{"compound": "PdCu3Zr3Si2", "space_group": "No. 189", "method": "DFT-LDA", "remark": "doubtful: it includes the strain energy of another functional's geometry", "energy of formation [eV per atom]": -0.63}
{"compound": "SnGe2N4", "space_group": "P21/m", "method": "PET-OMAD-S (machine-learned potential)", "energy of formation [eV per atom]": -0.03}